Computed values

With HSE06, we obtain for the HfSnZr(010) surface (Pnma, #62) (9.6 Å thick) (remark: doubtful: it includes the strain energy of another functional's geometry) a surface energy of 1.73 J/m2.